First-principles data

Crystal; Symmetry; System; Theory; Remark; Result
baddeleyite (ZrO2); -; Hf on the Zr site next to N on the O site, charge +2, spin 1/2, on the O site with 3 Zr at a mean 2.09 Å, about C1 symmetry, nucleus: O with 1 N at 1.38 Å and 3 Zr at 2.29 to 2.31 Å, 1.38 Å from the atom with the most spin; DD-PBE0 on HSE06 geometries; -; "isotropic hyperfine interaction with the oxygen-17 nucleus -12.3 MHz; ¹⁷O dipolar hyperfine coupling T (A∥ = a_iso + 2T) -23.5 MHz; nuclear quadrupole coupling constant of ¹⁷O -11.4 MHz; ∫(ρ↑ − ρ↓) dV over the atom's Voronoi cell 0.129 electrons"
ordered Hf0.5Zr0.5O2; Pc; Co on the Hf site, polar orthorhombic phase, Hf and Zr in alternate (001) planes, charge -2, spin 3/2, about C1 symmetry, nucleus: O with 1 Zr at 2.05 Å, 1 Hf at 2.07 Å and 1 Co at 2.08 Å, 2.08 Å from the atom with the most spin; DFT-HSE06; -; "isotropic hyperfine interaction with the oxygen-17 nucleus -11.8 MHz; ¹⁷O dipolar hyperfine coupling T (A∥ = a_iso + 2T) -2.14 MHz; nuclear quadrupole coupling constant of ¹⁷O 1.71 MHz; EFG asymmetry (Vxx − Vyy)/Vzz 0.71; ∫(ρ↑ − ρ↓) dV over the atom's Voronoi cell 0.033 electrons; l = 0 projected spin population in the atom's PAW sphere 0.004 electrons"
α-Al2O3; -; Ga on the Al site next to Si on the Al site, charge 0, spin 1/2, about C3 symmetry, nucleus: O with 4 Al at 1.86 to 2.00 Å, 3.09 Å from the atom with the most spin, mean of 3 alike; r²SCAN on HSE06 geometries; "this charge is never the stable one; in a test radical the isotropic part was over 25% off the all-electron value"; "isotropic hyperfine interaction with the oxygen-17 nucleus -8.20 MHz; ¹⁷O dipolar hyperfine coupling T (A∥ = a_iso + 2T) -0.69 MHz"
polar orthorhombic HfO2; Pca2_1; Lu on the Hf site, charge 0, spin 1/2, about C1 symmetry, nucleus: O with 2 Hf at 2.03 to 2.14 Å and 1 Lu at 2.43 Å, 2.34 Å from the atom with the most spin; PBEsol on HSE06 geometries; "a lower, rearranged state exists; the defect's images may have set the spin's place; the electron may be partly the host's own"; "isotropic hyperfine interaction with the oxygen-17 nucleus -22.9 MHz; ¹⁷O dipolar hyperfine coupling T (A∥ = a_iso + 2T) -54.1 MHz; nuclear quadrupole coupling constant of ¹⁷O -5.48 MHz; ∫(ρ↑ − ρ↓) dV over the atom's Voronoi cell 0.352 electrons"
rutile TiO2; -; Al on the Ti site next to interstitial H, charge -1, spin 1/2, about C1 symmetry, nucleus: O with 3 Ti at 1.88 to 2.03 Å, 2.03 Å from the atom with the most spin; DFT-HSE06; -; "isotropic hyperfine interaction with the oxygen-17 nucleus 5.69 MHz; ¹⁷O dipolar hyperfine coupling T (A∥ = a_iso + 2T) -2.52 MHz; nuclear quadrupole coupling constant of ¹⁷O 1.35 MHz; EFG asymmetry (Vxx − Vyy)/Vzz 0.86; ∫(ρ↑ − ρ↓) dV over the atom's Voronoi cell 0.015 electrons; l = 0 projected spin population in the atom's PAW sphere -0.001 electrons"
tetragonal SrTiO3; I4/mcm; Co on Ti's site, charge 0, spin 1/2, about C1 symmetry, nucleus: O with 1 Co at 1.83 Å, 1 Ti at 2.13 Å and 4 Sr at 2.63 to 2.79 Å, 1.83 Å from the atom with the most spin; r²SCAN on HSE06 geometries; "some of the distortion may be the host's own; in a test radical the isotropic part was over 25% off the all-electron value"; "isotropic hyperfine interaction with the oxygen-17 nucleus -9.86 MHz; ¹⁷O dipolar hyperfine coupling T (A∥ = a_iso + 2T) -15.5 MHz"
β-Ga2O3; C2/m; Fe on the Ga site next to Mg on the Ga site, charge 0, spin 2, on the Ga site with 6 O at a mean 2.00 Å and the Ga site with 6 O at a mean 2.00 Å, about C1 symmetry, nucleus: O with 1 Fe at 1.79 Å, 1 Ga at 1.88 Å and 1 Mg at 2.13 Å, 1.79 Å from the atom with the most spin; PBEsol on HSE06 geometries; -; "isotropic hyperfine interaction with the oxygen-17 nucleus -6.30 MHz; ¹⁷O dipolar hyperfine coupling T (A∥ = a_iso + 2T) 4.84 MHz; nuclear quadrupole coupling constant of ¹⁷O -5.04 MHz; ∫(ρ↑ − ρ↓) dV over the atom's Voronoi cell 0.184 electrons"
rock salt MgO; -; B on the Mg site next to F on the O site, charge +1, spin 1/2, about Cs symmetry, nucleus: O with 6 Mg at 2.04 to 2.13 Å, 4.19 Å from the atom with the most spin, mean of 2 alike; DD-PBE0 on HSE06 geometries; -; "isotropic hyperfine interaction with the oxygen-17 nucleus -4.06 MHz; ¹⁷O dipolar hyperfine coupling T (A∥ = a_iso + 2T) -0.37 MHz; nuclear quadrupole coupling constant of ¹⁷O -0.21 MHz; ∫(ρ↑ − ρ↓) dV over the atom's Voronoi cell 0.002 electrons"